Computed values

crystal; symmetry; system; method; remark; result
amorphous SiOCN with 11% H (modelled as Si40O40N18C10H14); -; reaction Si-N + H2 → Si-H + H-N of one molecule with one Si-N bond, at one 1.74 Å bond picked for a low transition state, with the attacked Si bonded to 1 O, 1 N and 2 C, and the leaving N to 1 H and 2 Si at angles of 113° and 121° to the bond; PBE0-D3(BJ) on r2SCAN+rVV10 geometries; "not checked against measurements; the glass is a bond-switching model"; ΔE(free molecule + empty glass → pre-reaction complex) -0.15 eV
gas-phase negative ion formation via e⁻ + WOBr → WBr + O⁻; -; -; r2SCAN-D4//ωB97X-D3(BJ); not checked against measurements; thermodynamic threshold energy at 0 K 6.15 eV
4H-SiC; P63mc; interstitial Mo; r²SCAN; "the spin is unsure; a lower state may be missing"; "unpaired-electron count n_unp at a net charge of +4 0.0; unpaired-electron count n_unp at a net charge of +1 1; unpaired-electron count n_unp at a net charge of 0 0.0; Mo site-projected magnetic moment inside the PAW augmentation sphere, defect charge +1 0.62 Bohr magnetons"
amorphous indium zinc oxide with an atomic In:Zn ratio of 1:3; -; "Zn atom (bonded to 5 O; to 4 O without the defect; 3.34 Å from the defect) at an O vacancy (charge +2; the missing O was bonded to 2 In and 2 Zn; nearest metals In at 2.1 Å, Zn at 2.6 Å, Zn at 2.6 Å, In at 2.7 Å and Zn at 3.2 Å)"; r²SCAN; "such values missed their lab check; a learned potential made the glass; includes a lasting rearrangement of the glass"; "nuclear quadrupole coupling constant C_Q of ⁶⁷Zn 30.4 MHz; electric-field-gradient (EFG) asymmetry η 0.46"